First-principles data

Compound; Symmetry; Theory; Remark; Energy of mixing from Pt3TeS5 and Pt3TeSe5 in the Cm structure [meV/atom]
monoclinic Pt3TeSe4S; Cm, #8; vdW-DF-C09; doubtful: it includes the strain energy of another functional's geometry; 5.809